First-principles data

1. inward diffusion of N at the W(110) surface, the most weakly bound atom of an adsorbed layer of 10.5 N atoms/nm² (6 per cell), with the others left on the surface, from its most stable site up to 2.15 Å deep to that 2.15 to 4.3 Å deep: RPBE + harmonic transition-state theory on rescaled rev-vdW-DF2 geometries and vibrations (remark: not checked against measurements) decadic logarithm of the 200 °C rate coefficient in s⁻¹ -8.2, decadic logarithm of the 300 °C rate coefficient in s⁻¹ -4.5, decadic logarithm of the 400 °C rate coefficient in s⁻¹ -1.9
2. Hf2Si2O5N2 (amorphous), reaction Hf-O + H2 → Hf-H + H-O of one molecule with one Hf-O bond, for one 2.21 Å Hf–O bond chosen for its low-energy transition state, attacked Hf coordinated by 6 O, leaving O by 3 Hf, Hf–O–Hf angles 99° and 137° to that bond: transition-state theory on r2SCAN+rVV10 (remark: not checked against measurements; a learned potential made the glass; other bonds change too; may be several orders of magnitude too high; the search is unsure in glasses with a metal; the attacked bond doesn't fully break; a higher saddle may lie on the way; no tunnelling or back reaction) log10 of the first-order rate constant in s⁻¹ at 25 °C for a molecule adjacent to the bond -3.0, log₁₀ of the pseudo-first-order rate constant per bond in s⁻¹, in equilibrium with gas at 1 bar and 25 °C -5.9
3. inward diffusion of N at the ferromagnetic Ni(111) surface, 2.1 N atoms/nm², from its most stable site on the surface to that up to 2.15 Å deep: BEEF-vdW + harmonic transition-state theory on rescaled rev-vdW-DF2 geometries and vibrations (remark: the same calculation in rev-vdW-DF2 missed its lab check) decadic logarithm of the 200 °C rate coefficient in s⁻¹ 1.0, decadic logarithm of the 300 °C rate coefficient in s⁻¹ 3.1, decadic logarithm of the 400 °C rate coefficient in s⁻¹ 4.6
4. outward migration of nitrogen at Mo(100), initial state: most stable subsurface site down to 2.15 Å, final state: most stable surface site, 1.3 N atoms nm⁻²: r2SCAN+rVV10 + harmonic transition-state theory on rescaled rev-vdW-DF2 geometries and vibrations (remark: the same calculation in rev-vdW-DF2 missed its lab check; run without spin, though it may be magnetic) decadic logarithm of the 200 °C rate coefficient in s⁻¹ -8.8, decadic logarithm of the 300 °C rate coefficient in s⁻¹ -5.0, decadic logarithm of the 400 °C rate coefficient in s⁻¹ -2.3